Ag3 Cl1 F5 K1 [Pm] by PET-MAD-S 1.6 (machine-learned potential) → highest zone-centre vibration of the computed cell 437.6 cm⁻¹